Simulation summary

Cu4CdHgSi2O8 in No. 6
functional: LDA+U
remark: doubtful: it includes the strain energy of another functional's geometry
mixing energy relative to Cu2HgSiO4 and Cu2CdSiO4 in the Pmn21 structure: 0.761 meV/atom